Computed values

Calculations on SiH3F adsorbed on Si-terminated PtSi(011) (axes b < a < c) with r²SCAN+rVV10//rev-vdW-DF2 (remark: the same calculation in rev-vdW-DF2 missed its lab check on binding energies) yield a harmonic Gibbs free energy of adsorption at 10 Pa and 200 °C of 0.76 eV, a harmonic Gibbs free energy of adsorption at 10 Pa and 300 °C of 0.96 eV and a harmonic Gibbs free energy of adsorption at 10 Pa and 400 °C of 1.16 eV.
Calculations on AlH2F adsorbed on Al/Ni-terminated NiAl(110) with r²SCAN+rVV10//rev-vdW-DF2 (remark: the same calculation in rev-vdW-DF2 missed its lab check on binding energies) yield a harmonic Gibbs free energy of adsorption at 10 Pa and 200 °C of -1.11 eV, a harmonic Gibbs free energy of adsorption at 10 Pa and 300 °C of -0.85 eV and a harmonic Gibbs free energy of adsorption at 10 Pa and 400 °C of -0.60 eV.